DFT results

formula  symmetry  case  method  remark  result
SrAlAuS3  Cmcm  -  DFT (PBEsol)  -  min. optical phonon freq. at Γ (imag. as negative) -33.38 cm-1; ⟨ε∞⟩ 7.142; n_avg (long-wavelength limit, mean over directions) 2.672
T′-La2CuO4  I4/mmm  -  r2SCAN+D4  -  average DOS within approximately ±0.2 eV of the Fermi level 0.107 states/eV per atom
NbPt2  Immm  -  DFT (PBEsol)  -  average DOS within approximately ±0.2 eV of the Fermi level 0.539 states/eV per atom; mean Fermi velocity ⟨vF⟩ 6.191 10⁵ m/s
Al2Ga2SbAs3  Pmm2  -  optB88-vdW  -  formation energy -0.40 eV atom⁻¹
Sr₂BaIn  P4mm  -  HSE06 hybrid DFT  -  average DOS within approximately ±0.2 eV of the Fermi level 0.533 states/eV per atom; mean Fermi velocity ⟨vF⟩ 4.027 10⁵ m/s
AlB2P2As  I-4m2  +2% biaxial strain in the (001) plane  SCAN  -  calculated energy band gap 0.91 eV
Ti₃Co₂Ir₃  P6̄2m  uniaxially strained by -1.2% along [0001]  r2SCAN meta-GGA  -  average lateral strain 0.288 %
Cs₂SrSnCl₆  Fm3̄m  -  HSE06 hybrid DFT  -  formation energy -1.94 eV atom⁻¹
half-Heusler ScAuPb  -  -  DFT (PBEsol)  -  longitudinal sound velocity vl (polycrystalline) 3.618 km s⁻¹; S-wave velocity of the polycrystalline material 1.892 km s⁻¹; θD from elastic constants 220.8 K
SnGe3S2Se2  R3m  -1.5% biaxial strain in the (0001) plane, other dimensions held  DFT-LDA  -  energy relative to the unstrained structure 4.506 meV per atom; half-trace of the in-plane stress tensor (compression negative) -2.334 GPa
SrSnS₂  R3̄m  -  DFT-LDA  without LO-TO splitting  highest optical phonon frequency at Γ 245 cm-1
ZrSn2S3Se3  P3m1  -  HSE06+D3(BJ)  -  volume 22.9 Å3/atom
K3Na2AgTe3  Amm2  -  PBE0-1/3+SOC  -  volume 32.1 Å3/atom
HfZr₂Pd  P4/mmm  -  DFT (PBEsol)  -  formation energy -0.37 eV atom⁻¹
Y₂ZnC  P6₃/mmc  -  PET-OMat-S (machine-learned potential)  -  bulk modulus B0 55 GPa
Mo3W5  C2  -  DFT (PBEsol)  -  resistivity ρ at 300 K 5.4 μΩ·cm